DFT results

Formula; Case; Method; Smallest-magnitude principal value of the ¹⁷O hyperfine tensor [MHz]; ¹⁷O HFC principal value Aii (second largest in magnitude) [MHz]; ¹⁷O A-tensor eigenvalue of largest magnitude [MHz]; Core contribution to the ¹⁷O Fermi contact term [MHz]
m-zirconium(IV) oxide; Pd replacing Zr, charge -3, spin 1/2, about C1 symmetry, nucleus: O with 3 Zr at 2.12 to 2.17 Å and 1 Pd at 2.26 Å, 2.26 Å from the atom with the most spin; HSE06; -41.3; -41.7; -77.3; 9.17
baddeleyite-type hafnium(IV) oxide; Mg–Y defect pair (Mg_{Hf}–Y_{Hf}), charge 0, spin 1/2, about C1 symmetry, nucleus: O with 1 O at 1.32 Å, 1 Hf at 2.29 Å and 1 Mg at 2.30 Å, with the most spin; HSE06; 37.2; 40.6; -203; 66.3